{"formula": "Mn2Zr2CSn2", "sg": "I4/mmm, No. 139", "xc": "SevenNet-l3i5 (machine-learned potential)", "formation energy from the elements [eV per atom]": -0.4}
{"formula": "Hf4InC2Bi", "sg": "P-6m2", "xc": "r²SCAN", "electronic DOS in a window of about ±0.2 eV centered on the Fermi energy [states/eV per atom]": 0.283}
{"formula": "A15 Cr3Pt", "xc": "r²SCAN", "remark": "doubtful: a missing or small moment may come from starting with too little spin, or none", "crystal density [g/cm^3]": 11.70, "mean nearest-neighbour distance [Å]": 2.386, "a-axis length [Å]": 4.636, "average Cr-site bond length (14 nearest neighbors) [Å]": 2.694, "expt.": "a = 4.706 Å (A15)"}
{"formula": "Sc2PdGa2", "sg": "Amm2, No. 38", "xc": "GGA-PBEsol", "electronic DOS in a window of about ±0.2 eV centered on the Fermi energy [states/eV per atom]": 0.679}
{"formula": "tetragonal KNbO3", "case": "+2% equibiaxial strain in (110)", "xc": "LDA (VWN)", "computed smallest direct gap [eV]": 2.310}
{"formula": "FePt4Zn", "sg": "P4/mmm", "case": "-4.5% biaxial strain in the (001) plane", "xc": "HSE", "electronic DOS in a window of about ±0.2 eV centered on the Fermi energy [states/eV per atom]": 0.323, "near-EF spin polarization [%]": -15.19, "max. atomic spin moment ms [μ_B]": 3.468}
{"formula": "Sc6WO12", "sg": "R-3, No. 148", "case": "+2.4% equibiaxial strain in (0001)", "xc": "r²SCAN", "computed bandgap energy [eV]": 3.5}
{"formula": "Ba4SiI4", "sg": "C2/m", "xc": "HSE", "computed smallest direct gap [eV]": 0.825}
{"formula": "Mn3Co4Pd", "sg": "P-4m2, No. 115", "xc": "GGA-PBEsol", "remark": "doubtful", "max. atomic spin moment ms [μ_B]": 2.923}
{"formula": "ZnAu2Ga", "sg": "P63/mmc, No. 194", "xc": "WC", "electronic DOS in a window of about ±0.2 eV centered on the Fermi energy [states/eV per atom]": 0.192}
{"formula": "Y3ZrAs4", "sg": "Cmmm, No. 65", "xc": "PET-OMat-S (machine-learned potential)", "lowest optical-branch frequency at the BZ center (negative for an imaginary mode) [cm⁻¹]": 91.68}
{"formula": "Ge2SnSSe2", "sg": "Imm2, No. 44", "xc": "LAK", "computed bandgap energy [eV]": 0.2}